{"compound": "NaCuMgTe2", "space_group": "P-4m2", "method": "PBE+D3(BJ)+SOC", "remark": "doubtful: it includes the strain energy of another functional's geometry", "enthalpy of formation [eV atom⁻¹]": -0.4}
{"compound": "ordered Nb0.5Ta0.5W", "space_group": "P2/m, No. 10", "method": "PET-OMat-S (machine-learned potential)", "volume [A^3/atom]": 17}
{"compound": "TiNbSi4", "space_group": "Amm2, No. 38", "method": "PBEsol+SOC", "remark": "doubtful: it includes the strain energy of another functional's geometry", "enthalpy of formation [eV atom⁻¹]": -0.6}
{"compound": "rock salt YSe", "space_group": "Fm-3m, No. 225", "system": "-1% biaxial strain in the (001) plane", "method": "r2SCAN+rVV10", "N(E) within ~0.2 eV of E_F [states/eV per atom]": 0.474, "⟨v_F⟩ [10⁵ m/s]": 8.777, "strain energy E_s [meV atom⁻¹]": 3.505, "average of the two in-plane principal stresses (tension taken as positive) [GPa]": -2.443}
{"compound": "ordered Mg0.8Zn0.2O", "space_group": "I4/m, No. 87", "method": "PBEsol+U", "volume [A^3/atom]": 9}
{"compound": "Hg6SSe5", "space_group": "P3m1", "method": "PET-MAD-S 1.6 (machine-learned potential)", "volume [A^3/atom]": 29}
{"compound": "Ag2Sn3", "space_group": "P-3m1", "system": "-2% uniaxial strain along [11-20]", "method": "DFT-PBE", "remark": "doubtful", "strain energy E_s [meV atom⁻¹]": 1.080}
{"compound": "In3NPAs", "space_group": "P3m1, No. 156", "method": "PET-MAD-S 1.6 (machine-learned potential)", "arithmetic mean of the Voigt and Reuss shear moduli [GPa]": 30.78, "aggregate Young's modulus Y (VRH) [GPa]": 81.19, "elastic constant C11 [GPa]": 119.0, "elastic constant C12 [GPa]": 51.58, "elastic constant C13 [GPa]": 46.37, "elastic constant C33 [GPa]": 148.7}